DFT results

a free-standing (101) film of 6 cation layers cut from polar orthorhombic (Pmn21) HfO2, indexed on a 3.4 × 5.1 × 3.8 Å cell, with 2 H2O taken up on each face per 26 Å² cell, faces named by its polarization as cut | r²SCAN+rVV10 (remark: not checked against measurements; the film left that phase as it relaxed, and what it became depends on the search) | cation layer 1–2 spacing (numbering from the +P face): 2.328 Å | cation layer 2–3 spacing (numbering from the +P face): 2.695 Å | cation layer 3–4 spacing (numbering from the +P face): 2.337 Å | cation layer 4–5 spacing (numbering from the +P face): 2.693 Å | cation layer 5–6 spacing (numbering from the +P face): 2.310 Å